{"formula": "L21 MnPd2In", "case": "biaxial ε∥ = +2%, (001) plane", "xc": "HISS", "total magnetic moment per atom [μ_B/atom]": 1.2}
{"formula": "CaFeSb2", "sg": "P4/nmm", "case": "at 3 GPa", "xc": "optB86b-vdW+SOC", "total magnetic moment per atom [μ_B/atom]": 0.0}
{"formula": "BaTiRuO6", "sg": "P-31c", "xc": "HSE06 hybrid DFT", "total magnetic moment per atom [μ_B/atom]": 0.2}
{"formula": "ZrTiMn2Cu8Ga4", "sg": "I4/mmm", "xc": "DFT (PBEsol)", "total magnetic moment per atom [μ_B/atom]": 0.5}
{"formula": "K2ZnCoH6", "sg": "P-3m1", "xc": "HSE06 hybrid DFT", "total magnetic moment per atom [μ_B/atom]": 0.1}
{"formula": "Pt4NiAg", "sg": "P4/mmm", "case": "spins ferromagnetic", "xc": "r2SCAN meta-GGA", "total magnetic moment per atom [μ_B/atom]": 0.3}
{"formula": "MnFePtNi", "sg": "Pmmm", "case": "at 3 gigapascals", "xc": "TPSS", "total magnetic moment per atom [μ_B/atom]": 0.0}
{"formula": "MnFePdNi", "sg": "Pmmm", "xc": "WC", "total magnetic moment per atom [μ_B/atom]": 0.0}